Calculated properties

| Compound | Method | Remark | Activation barrier from the adsorbed reactant [eV] |
|---|---|---|---|
| the reaction CCN* → CN* + C* on Ru(0001) | rev-vdW-DF2 | this method missed its lab check | 0.81 |
| dissociation of adsorbed SiH$_{2}$Cl into adsorbed SiHCl and H on Mo(321) | optB88-vdW//rev-vdW-DF2 | the same calculation in rev-vdW-DF2 missed its lab check | 0.12 |
| dissociation step *CC(CF$_{3}$)O → *CF$_{3}$CO + *C on the (111) facet of Rh | RPBE//rev-vdW-DF2 | - | 0.70 |